We ran evGW@r2SCAN on tetragonal Ba₂AgLiTe₂F₂ [P-4m2] and found that its calculated bandgap is 3.70 eV.

When hexagonal scandium monotelluride [P6₃/mmc] is calculated with WC, the calculated bandgap is 0.00 eV.

We ran HSE03 on TiNb4C4 [I4/m] (+1% uniaxial strain along [110]) and found that its calculated bandgap is 0.00 eV.

We ran DFT-LDA on tetragonal CaPb₂Te₃ [I4/mmm] and found that its calculated bandgap is 1.09 eV.

We ran HSE06 hybrid DFT on tetragonal Ba₂TaGeO₆ [P4/mmm] (in the unit cell of Ba₂TaSnO₆) and found that its calculated bandgap is 0.00 eV.

We ran HSE06 hybrid DFT on rhombohedral Al₄As₃Sb [R3m] (-1% [0001] uniaxial strain) and found that its calculated bandgap is 1.31 eV.

We ran r2SCAN meta-GGA on monoclinic Na₂Li₂TiS₂O₂ [C2/m] (pressure: 8 GPa) and found that its calculated bandgap is 0.28 eV.

We ran DFT (PBEsol) on rhombohedral Mo₃Co₃Ag [R3m] (pressure: 8 GPa) and found that its calculated bandgap is 0.00 eV.